## ZrIr2Li (space group P4/mmm, No. 123)
DFT (PBEsol) results
volume: 14.9 Å³/atom

## MgNa2SnSSe3 (space group Cm, No. 8)
DFT (PBEsol) results
remark: doubtful
static permittivity: 7.2

## As2SSe2 (space group R-3m), -1.5% biaxial strain in the (0001) plane
r²SCAN+D3(BJ) results
energy relative to the unstrained cell: 4.594 meV/atom
mean in-plane stress, positive in tension: -2.277 GPa

## GaSiCN (space group P3m1)
M06-HF results
calculated band gap: 9.29 eV

## Ti2As2TeSe (space group Imm2, No. 44)
DFT-LDA results
remark: doubtful: it includes the strain energy of another functional's geometry
energy of mixing from TiAsTe and TiAsSe in the Immm structure: 19.76 meV/atom

## ZrNbMoPd (space group F-43m)
DFT-LDA results
volume: 16.6 Å³/atom

## Al2Sc2Zr (space group I4/mmm)
DFT-LDA results
density of states within about 0.2 eV of the Fermi level: 0.963 states/eV per atom

## Cd2Hg2SSe3 (space group P3m1)
DFT (PBEsol) results
energy of formation: -0.37 eV/atom

## MgCu5 (space group P6/mmm, No. 191)
DFT (PBEsol) results
energy of formation: 0.00 eV/atom

## C15 NbCo2, +1% (001) biaxial strain
MACE-MPA-0 (machine-learned potential) results
lowest optical phonon at the zone centre (negative if imaginary): 70.38 cm⁻¹

## Ag2InGa (space group P4/mmm, No. 123)
r²SCAN+rVV10 results
density of states within about 0.2 eV of the Fermi level: 0.313 states/eV per atom

## TiAu2Al (space group Fm-3m, No. 225)
DFT-LDA results
volume: 15.9 Å³/atom